First-principles data

vdW-DF3-opt2 predicts that Sr2SiO4 (I4/mmm, no. 139) has an atomic volume of 12 A^3/atom.